Q: What does DFT (PBEsol) give for ordered AlAs0.5Sb0.5 in P3m1 ((0001) biaxial strain, ε = -1%)?
A: The lowest zone-center optical phonon frequency (negative if imaginary) is 51.68 cm-1.